WMoTe4, sheet / HSE06@PBE / ionization energy 4.89 eV
WSSe, sheet, -0.8% biaxial strain in its plane / PBE0@PBE (remark: doubtful) / ionization energy 6.33 eV
SnSe, sheet, -2% biaxial strain in its plane / DFT-r2SCAN (remark: doubtful: it relaxed to a cell whose proportions differ from the given one's by over 8%) / ionization energy 4.59 eV
WSTe, isolated sheet / DFT (LDA) (remark: doubtful) / ionization energy 4.37 eV
Hf$_{2}$ZrS$_{2}$Se$_{4}$, isolated sheet / r²SCAN+rVV10 (remark: doubtful) / ionization energy 6.13 eV
ordered CdS$_{0.5}$Se$_{0.5}$, isolated sheet / SCAN (remark: doubtful) / ionization energy 4.96 eV
ordered MoS$_{0.5}$Se$_{1.5}$, isolated sheet, +1% uniaxial strain along a shortest lattice vector / DFT-HSE06 (remark: doubtful) / ionization energy 5.74 eV
ordered GaSe$_{0.5}$S$_{0.5}$, isolated sheet / DFT-r2SCAN (remark: doubtful) / ionization energy 6.14 eV